First-principles data

| crystal | symmetry | theory | remark | result |
|---|---|---|---|---|
| Ac1 Ag1 Se3 Sr1 | P2₁/m, monoclinic | r²SCAN+rVV10 | - | field gradient Vzz (Ag) 2.92 ×10²¹ V/m²; field gradient's asymmetry (Ag) 0.11; field gradient Vzz (Sr) -1.87 ×10²¹ V/m²; field gradient's asymmetry (Sr) 0.08; quadrupole coupling size (Sr) 13.8 MHz; highest NQR line (Sr) 2.30 MHz |
| C₃₀H₂₄Cl₂N₈O₂ | P1̄, triclinic | r²SCAN+rVV10 | - | hole mass (at 8° from c) 2.4 m_e; hole mass (at 13° from b) 8.8 m_e; hole mass (at 6° from the normal to the bc plane) 38 m_e |
| Sr2Pt4As3 | I-4m2 | r2SCAN | - | interband ε2 (3 eV) 12; interband ε2 (5 eV) 6.0 |
| La2 Ni12 Si7 | P6̄, hexagonal | r2SCAN | - | plasma frequency 2.26 eV; rms Fermi velocity 2.58 ×10⁵ m/s; resistivity times mean free path 26.1 ×10⁻¹⁶ Ω m²; lowest plasma frequency 1.35 eV; highest plasma frequency 3.41 eV; resistivity times mean free path along best axis 11.9 ×10⁻¹⁶ Ω m² |
| Ba1 Bi2 O1 Sr3 | I4mm, tetragonal | r²SCAN + SOC | - | r2SCAN gap with the coupling 0.54 eV |
| Ca3ScAu4 | P4/mmm | r2SCAN | - | elastic constant (C11) 93.6 GPa; elastic constant (C12) 56.2 GPa; elastic constant (C13) 49.3 GPa; elastic constant (C33) 98.7 GPa; elastic constant (C44) 24.4 GPa; elastic constant (C66) 32.9 GPa |
| O6 Pa1 Ta1 Tl2 | Fm3̄m, cubic | r2SCAN | - | distance to the next valence band 0.84 eV |
| Ga4 Mg3 Pt2 | C2/m, monoclinic | r2SCAN | - | formation energy -0.59 eV per atom |
| Heusler YCu₂In | Fm3̄m, cubic | r2SCAN | - | states at the Fermi level per eV per atom of its element (Y 4d) 0.66; states at the Fermi level per eV per atom of its element (Cu 3d) 0.084; states at the Fermi level per eV per atom of its element (In 5s) 0.015; states at the Fermi level per eV per atom of its element (In 5p) 0.32 |
| Mo1 O6 W1 Zn2 | P2₁/c, monoclinic | r²SCAN+U | - | nearest neighbours (W–O) 1.93 Å; nearest neighbours (Zn–O) 1.97 Å; nearest neighbours (Mo–O) 2.10 Å |
| Y4Pd15Sb | P4/mmm | r2SCAN | - | nearest neighbours (Pd–Pd) 2.80 Å; nearest neighbours (Pd–Sb) 2.80 Å; nearest neighbours (Y–Pd) 2.87 Å |
| Ir9 Ti1 Zr2 | P4/mmm, tetragonal | r2SCAN | - | states at Fermi level with spin-orbit coupling 0.68 per eV per atom; cohesive energy with spin-orbit coupling 6.89 eV/atom |
| Fe2 O8 Pa1 V1 | I4̄m2, tetragonal | r²SCAN+U | - | mean electron effective mass 9.50 electron masses |
| Au2 Ga2 Sn1 Sr1 | P3̄m1, trigonal | r2SCAN | - | bulk modulus 60 GPa |
| Ge2 Hf1 Ni9 | P4/mmm, tetragonal | r2SCAN | - | interband ε2 (3 eV) 13; interband ε2 (5 eV) 9.6 |
| F8 Sb1 Y1 | P2₁/m, monoclinic | HSE06 | - | theoretical least direct gap 6.17 eV; theoretical band gap with spin-orbit coupling 6.18 eV; theoretical least direct gap with spin-orbit coupling 6.18 eV |
| MgTa4Rh5 | P4/mmm | r2SCAN | - | states at Fermi level with spin-orbit coupling 0.78 per eV per atom; cohesive energy with spin-orbit coupling 6.32 eV/atom |
| MgNiAu6 | P4/mmm | r2SCAN | - | electrons per atom (filled shells, Ni 3d) 9.0; band centre from the Fermi level (filled shells, Ni 3d) -0.81 eV; electrons per atom (filled shells, Au 5d) 9.8; band centre from the Fermi level (filled shells, Au 5d) -4.68 eV |
| Al1 Be4 Pd1 | F4̄3m, cubic | r2SCAN | - | reflectance (450 nm) 45 %; reflectance (550 nm) 42 %; reflectance (633 nm) 38 %; reflectance (650 nm) 37 % |
| Al1 La1 O8 V2 | P3̄m1, trigonal | r2SCAN | - | bulk over shear modulus 2.76; longitudinal sound speed 6.57 km/s; transverse sound speed 3.25 km/s; mean sound speed 3.65 km/s; Debye temperature 455 K; minimum lattice thermal conductivity 1.3 W/(m K) |
| Al1 Cr1 Fe1 Ti1 | F4̄3m, cubic | r2SCAN | - | elastic constant (C11) 262 GPa; elastic constant (C12) 83.5 GPa; elastic constant (C44) 126 GPa |
| Ag1 In10 S16 Zn1 | P4̄m2, tetragonal | r2SCAN | - | volume 23.0 Å³ per atom |
| La3Mg7Pd4 | C2/m | r2SCAN | - | interband ε2 (0.5 eV) 99; interband ε2 (0.75 eV) 59; interband ε2 (1 eV) 37; interband ε2 (1.25 eV) 31; interband ε2 (1.5 eV) 22; interband ε2 (2 eV) 14 |
| Ti6BN3 | P21/m | r2SCAN | - | nearest neighbours (Ti–N) 2.02 Å; nearest neighbours (Ti–B) 2.25 Å |
| Y3InO6 | R-3 | r2SCAN | - | formation energy -3.36 eV per atom |
| YPdIn2 | Cmcm | r2SCAN | - | resistivity times mean free path along worst axis 28.1 ×10⁻¹⁶ Ω m² |
| Sr2Pd4GeSb3 | P-4m2 | r2SCAN | - | permittivity at 633 nm (ε1) -8.0; permittivity at 633 nm (ε2) 8.6 |
| Au1 Pd2 Sc4 Zn1 | R3̄m, rhombohedral | r2SCAN | metallic, and in good metals electrons carry most of the heat | bulk over shear modulus 2.90; longitudinal sound speed 4.62 km/s; transverse sound speed 2.25 km/s; mean sound speed 2.53 km/s; Debye temperature 285 K; minimum lattice thermal conductivity 0.73 W/(m K) |
| Rb2CuNiCl6 | I4/mmm | r²SCAN+U | - | mean Bader basin volume (Rb) 26.3 Å³; mean Bader basin volume (Cu) 11.2 Å³; mean Bader basin volume (Ni) 10.4 Å³; mean Bader basin volume (Cl) 27.5 Å³ |
| SiBr₂Cl₂ (dibromodichlorosilane) | C2/c, monoclinic | r²SCAN+rVV10 | - | formation energy -1.19 eV per atom |
| Cl8 In2 Tl1 U1 | P2/m, monoclinic | r²SCAN+rVV10 | - | site moments (U) 1.16 μB |
| Ca2Pt2Zn3Ga | Cm | r2SCAN | - | shear modulus 24.3 GPa; Young's modulus 63.4 GPa; Poisson ratio 0.30; density 7.98 g/cm³; hydrostatic bulk modulus 47.1 GPa; universal anisotropy index 2.1 |